First-principles data

According to DFT-PBEsol, tetragonal CaFe2SiP (I4mm) has an electronic DOS in a window of about ±0.2 eV centered on the Fermi energy of 0.809 states/eV per atom, a shear modulus (VRH average) of 88.91 GPa, an aggregate Young's modulus Y (VRH) of 214.3 GPa, an elastic stiffness constant C11 of 261.9 GPa, an elastic stiffness constant C12 of 79.49 GPa and an elastic stiffness constant C13 of 69.18 GPa.